First-principles data

With optB86b-vdW, we obtain for a (11-20)-oriented surface of CoCuAl3 (P3m1) (8.1 Å film) (remark: doubtful: it includes the strain energy of another functional's geometry) a surface energy of 1.8 J m-2.
Calculations on the (010) surface of BaSnO2 (P21/c) (10.9 Å film) with PBEsol yield a surface energy of 0.3 J m-2.